First-principles data

Q: What does r2SCAN + Landauer transport give for Si at the Σ9 symmetric tilt GB in bcc Mo with boundary plane (114) and tilt axis [1-10] (substitutional (Mo replaced), solute loading 4.75 atoms per nm²) (remark: this method missed its lab check on pure metals' clean boundaries)?
A: The specific resistance added to the clean boundary's is 0.435 fΩ m², the specific resistance is 1.33 fΩ m², the mean electron reflection probability is 62.0 % and the Landauer conductance per area is 0.4674 ×10¹⁵ S/m².

Task: estimate the DFT-r2SCAN result for h-BN-like Al0.67Sc0.33N with 8.33% Y substitution on the cation sublattice, layers constrained to be planar (in-plane lattice fixed to that of wurtzite (0001) at +3% biaxial strain, one Al28Sc16Y4N48 special quasirandom structure) (remark: not checked against measurements).
Answer: lattice constant a 3.429 Å and lattice constant c 4.456 Å

Task: estimate the DFT-r2SCAN result for wurtzite ZnO with Be on 41.7% of the cation sites (stress-free, one quasi-random Zn28Be20O48 cell, uniform polarization reversal through the layered hexagonal structure) (remark: not checked against measurements).
Answer: switching barrier 215.7 meV per formula unit, energy of the reversed state relative to the start, with the dopants left in place 1.0 meV per formula unit and spontaneous polarization (half the charge switched along c) 99.0 μC/cm²

Task: estimate the CCSD(T)//PBE0-D3(BJ) result for the gas-phase reaction HfCp2Me2 + NH3 → HfCp2Me(NH2) + CH4 (remark: not checked against measurements).
Answer: reaction enthalpy at 298 K -111.5 kJ/mol